Calculated properties

crystal & symmetry & method & remark & λ & transport electron-phonon coupling constant λ_tr along a & transport e-ph coupling strength in the b direction, λ_tr,b & λ_tr along the c axis & ω_ln (log-averaged phonon frequency) [meV] \\
\hline
WPt2 & Immm & PBEsol & not checked against measurements & 0.423 & 0.533 & 0.415 & 0.451 & 15.4 \\